Crystal & Symmetry & System & Functional & Remark & Formation energy [eV] \\
\hline
SnHfS$_2$Te$_2$ & P$\bar{3}$m1 & neutral sulfur monovacancy, 24-atom supercell, referenced to the pure elements & optB88-vdW & - & 1.44 \\
Al$_2$CuY & C2/m & neutral interstitial oxygen, 36-atom supercell, referenced to the pure elements & PBEsol & - & -3.64 \\
BaPtAl6 & P4/mmm & neutral H interstitial, 32-atom cell, from the pure elements & PBEsol & - & 0.00 \\
YSc3Al4N8 & Cm & neutral O interstitial, 48-atom cell, from the pure elements & SevenNet-l3i5 (machine-learned potential) & - & -0.45 \\
IrTiP & Pnma & neutral phosphorus antisite on the titanium site, 24-atom supercell, referenced to the pure elements & BLYP & doubtful: it includes the strain energy of another functional's geometry & 4.09 \\
rhombohedral Nb$_3$Mo$_3$AgAl & R3, No. 146 & neutral Nb-on-Ag antisite, 32-atom supercell, referenced to the pure elements & r2SCAN+SOC & doubtful: it includes the strain energy of another functional's geometry & -1.30 \\
Zn6S2Se3Te & P-4m2 & neutral Se vacancy (site 2 of 2), 24-atom cell, from the pure elements & r2SCAN & - & 3.75 \\
Ti4GaC2S & P-6m2 & neutral Ti vacancy (site 1 of 2), 32-atom cell, from the pure elements & PBEsol & - & 5.20 \\
InSbSe3 & - & neutral Se vacancy (next to 1 In and 2 Sb) in a sheet, 20-atom cell, from the pure elements & r2SCAN & doubtful & 1.72 \\
Al$_8$Cu$_3$Ni$_3$Ir$_2$ & P4mm & neutral iridium monovacancy (8-fold site), 32-atom supercell, referenced to the pure elements & r2SCAN & - & 2.02 \\
ordered GeS$_{0.25}$Te$_{0.75}$ & Cm & neutral sulfur monovacancy (site 1 of 2), 32-atom supercell, referenced to the pure elements & r2SCAN+rVV10 & - & 2.05 \\
Al$_2$InY$_5$ & Fmmm & neutral yttrium monovacancy (9-fold site), 32-atom supercell, referenced to the pure elements & PBEsol & - & 2.47 \\
Sn$_3$CuAg$_{11}$Sb & Pmm2 & neutral antimony antisite on the tin site (next to 11 Ag and 1 Cu), 32-atom supercell, referenced to the pure elements & r2SCAN & - & 0.09 \\
In$_3$Ni$_3$Mg$_2$ & P6$_3$/mcm & neutral interstitial hydrogen, 32-atom supercell, referenced to the pure elements & r2SCAN+rVV10 & - & -0.17 \\
Al$_4$Co & I4/mmm & neutral interstitial carbon, supercell of 25 atoms, under cobalt-rich conditions & PBEsol & - & 1.02 \\
YAg5 & F-43m & neutral Y-on-Ag antisite (6-fold site), 24-atom cell, Ag-rich & PBEsol & - & 1.51 \\
WMoSe2Te2 & Pmm2 & neutral Te vacancy (next to 3 Mo), 24-atom cell, from the pure elements & rVV10 & - & 2.59 \\
LuH3 & P-3c1 & neutral H vacancy (next to 6 H and 3 Lu), 24-atom cell, H-rich & LDA & doubtful: it includes the strain energy of another functional's geometry & 1.36 \\
Sr3MgCu3 & P21/m & neutral Cu vacancy (9-fold site), 28-atom cell, from the pure elements & PET-OMat-S (machine-learned potential) & - & 0.32 \\
Cr$_4$TaTi & F$\bar{4}$3m & neutral chromium monovacancy, 24-atom supercell, referenced to the pure elements & LDA & doubtful: it includes the strain energy of another functional's geometry & 3.52 \\
Ca$_8$Sb$_5$Te & I$\bar{4}$ & neutral antimony monovacancy (site 1 of 2), 28-atom supercell, referenced to the pure elements & HSE06 & doubtful: it includes the strain energy of another functional's geometry & 1.27 \\
GaAl3As4 & R3m & neutral As vacancy (site 6 of 8), 48-atom cell, from the pure elements & HSE06 & doubtful: it includes the strain energy of another functional's geometry & 4.62 \\
WSTe & - & neutral tellurium antisite on the tungsten site (12-fold site) in a sheet, 36-atom supercell, referenced to the pure elements & r2SCAN-L & doubtful: it includes the strain energy of another functional's geometry & 5.44 \\
ZnCaGe & P31m & neutral calcium antisite on the germanium site (3-fold site), 27-atom supercell, referenced to the pure elements & PBEsol & - & 3.77 \\
ordered Mg$_{0.75}$Zn$_{0.25}$La & P4/mmm & neutral zinc antisite on the lanthanum site (14-fold site), 32-atom supercell, referenced to the pure elements & LDA & doubtful: it includes the strain energy of another functional's geometry & 1.25 \\
Mo$_2$TiWS$_8$ & Imm2 & neutral sulfur antisite on the molybdenum site, 24-atom supercell, referenced to the pure elements & PET-OMat-S (machine-learned potential) & doubtful: it includes the strain energy of another functional's geometry & 5.93 \\
Fe$_{10}$ZrSi$_2$ & C2/m & neutral iron antisite on the silicon site, 26-atom supercell, referenced to the pure elements & HSE06 & doubtful: it includes the strain energy of another functional's geometry & 1.43 \\
ordered LaFeGe$_{0.5}$Si$_{0.5}$ & P4mm & neutral iron self-interstitial, 24-atom supercell, referenced to the pure elements & LDA & doubtful: it includes the strain energy of another functional's geometry & 1.27 \\
InCu & I4/m & neutral indium monovacancy, supercell of 24 atoms, under indium-rich conditions & PET-MAD-S 1.6 (machine-learned potential) & - & 1.20 \\
RhNb$_7$ & R$\bar{3}$m & neutral interstitial hydrogen, supercell of 32 atoms, under niobium-rich conditions & r2SCAN & - & -0.21 \\
ordered Sc$_{0.25}$In$_{0.25}$Al$_{0.5}$N & P3m1 & neutral indium monovacancy, 32-atom supercell, referenced to the pure elements & r2SCAN & - & 5.81 \\
Hg$_2$CdSeTe$_2$ & I$\bar{4}$m2 & neutral mercury antisite on the tellurium site, 30-atom supercell, referenced to the pure elements & r2SCAN & - & 1.68 \\